{"formula": "Ti₂SiN₄", "sg": "Pnma, #62", "xc": "r2SCAN meta-GGA", "formation energy [eV per atom]": -1.40}
{"formula": "ClF3", "sg": "Pnma", "xc": "r2SCAN meta-GGA", "formation energy [eV per atom]": -0.67}
{"formula": "Sc3Ge2", "sg": "I-42d", "xc": "r2SCAN meta-GGA", "formation energy [eV per atom]": -0.81}
{"formula": "LiCa₂BiO", "sg": "P4/mmm, #123", "xc": "r2SCAN+rVV10", "formation energy [eV per atom]": -1.83}
{"formula": "Ni₅HfO₄(BO₃)₂", "sg": "Pnma, #62", "xc": "r2SCAN+U", "formation energy [eV per atom]": -2.09}
{"formula": "BaZr4Si2", "sg": "Aea2", "xc": "r2SCAN meta-GGA", "formation energy [eV per atom]": -0.63}
{"formula": "Ca₃NbO₅", "sg": "P2₁/c, #14", "xc": "HSE06 hybrid DFT", "formation energy [eV per atom]": -2.90}
{"formula": "Zn₃Fe₄S₉", "sg": "P1, #1", "xc": "r2SCAN meta-GGA", "formation energy [eV per atom]": -0.65}
{"formula": "Ta3Ir3Bi2", "sg": "P-1", "xc": "r2SCAN+rVV10", "formation energy [eV per atom]": -0.42}
{"formula": "LaPtPO", "sg": "P6₃/mmc, #194", "xc": "r2SCAN+rVV10", "formation energy [eV per atom]": -2.00}
{"formula": "Rb₂CuS₂", "sg": "Immm, #71", "xc": "r2SCANh", "formation energy [eV per atom]": -0.91}
{"formula": "SrCoMoN₃", "sg": "P2₁, #4", "xc": "r2SCAN+rVV10", "formation energy [eV per atom]": -0.64}